Simulation summary

At the DFT-HSE06 level, a boron interstitial defect in zinc-blende aluminium arsenide (F4̄3m) (ground-state configuration along the migration path) (remark: a rival form or path lies close; not checked against measurements) shows a defect relaxation volume in charge state +1 at E_F = E_VBM of 19.3 Å^3 and a defect relaxation volume in charge state +1 at E_F = E_CBM of 15.9 Å^3.

At the r2SCAN+rVV10 level, an adatom of As on free-standing monolayer arsenene (buckled honeycomb) (remark: depends on the cell's size; not checked against measurements) shows a binding energy of the free neutral atom to the sheet (positive if bound) of 1.46 eV.

At the harmonic transition-state theory on optB88-vdW//rev-vdW-DF2 level, cyclo[C(C)CCHCHCHCH]* → cyclo[C(C)CCCHCHCH]* + H* on Ru(101̄5) (remark: the same calculation in rev-vdW-DF2 missed its lab check on barriers) shows a lg(k_fwd/s⁻¹) at 200 °C of 1.7, a lg(k_fwd/s⁻¹) at 300 °C of 3.7, a lg(k_fwd/s⁻¹) at 400 °C of 5.2 and a log₁₀(k_−1/s⁻¹), reverse step, per site with θ = 1 for each reacting adsorbate, T = 300 °C of 5.8.

At the rev-vdW-DF2 level, atomic Si adsorbed on Al-terminated Al3Ti(110) (remark: this method missed its lab check) shows a formation energy ΔE_f with respect to gaseous SiH₄ and H₂ of -0.25 eV.

According to PBE0-D3(BJ)//ωB97X-D3(BJ), gaseous NH2Cl (name: chloroamine) has a vertical ionization energy of 10.24 eV.

According to DFT-HSE06, H at an interstitial site in amorphous Ga-Zn oxide (Ga:Zn = 1:1 at. ratio) (site-averaged value) (remark: a learned potential made the glass; not checked against measurements; in r2SCAN it would probably ionise first at some sites) has a min. hopping barrier (single hop), H moving among metals, charge state -1 of 0.80 eV.

According to rev-vdW-DF2//r2SCAN+rVV10, 4H-SiC(0001), with one H on each top Si atom, after adsorbing 1.0 O per nm² (simulation cell with a 0.98 nm² cross-section parallel to the surface) (remark: on the hexagonally stacked one of this polytype's two terraces; r2SCAN+rVV10 missed its lab check on level shifts) has an E_vac(modified) − E_vac(unmodified), each relative to the potential deep in the slab of -0.10 eV.

At the B2GP-PLYP-D3(BJ)//ωB97X-D3(BJ) level, the gas-phase dissociative ionization e⁻ + HfCl2(OMe) → HfCl2 + OCH3⁺ (rearranged) + 2 e⁻ (remark: not checked against measurements; spin-contaminated) shows a thermodynamic energy threshold E_thr at 0 K of 12.54 eV.

According to r2SCAN+rVV10//rev-vdW-DF2, Al(CH3CH(CH2)CH3)3 adsorbed on Al-terminated θ-CuAl2(001) precovered with 2.7 CH3CH(CH2)CH3 per nm² (1.83 nm² of surface per periodic cell) (remark: the same calculation in rev-vdW-DF2 missed its lab check on clean surfaces; the layer rearranges into a higher form than its reference, and a lower one may exist; it may split as it lands; the search may have missed a lower arrangement of the layer) has an adsorption energy (negative values indicate binding) of -1.49 eV.

According to RPBE on rescaled r2SCAN geometries, a free-standing (110) nanofilm (thickness 0.23 nm) of MoSi₂ (moly disilicide) (I4/mmm) (1-atomic-layer slab) (remark: this method missed its lab check on elements' work functions) has an electron work function of 4.59 eV.

At the ωB97X-D3(BJ) level, the post-reactive complex for MoO₂F₂ + SiHCl₃ → MoO₂(SiCl₃)F + HF (silylation, gas phase) (spin multiplicity 1) shows an entropy change from the isolated reactants at 298 K and 1 bar of -143.0 J/(mol K) and a Hirshfeld charge of the first reactant fragment of -0.16 e.

At the LAK on r2SCAN geometries level, an O atom (bonded to 1 In and 2 Zn; 3.92 Å from the defect) at interstitial H (charge +1; as a hydroxyl; nearest metals In at 2.5 Å, In at 2.7 Å, In at 2.7 Å, Zn at 2.8 Å and Zn at 2.9 Å) in amorphous In-Zn oxide (In:Zn = 1:1) (remark: such values missed their lab check; a learned potential made the glass; includes a lasting rearrangement of the glass) shows a NQCC C_Q for ¹⁷O of 3.82 MHz.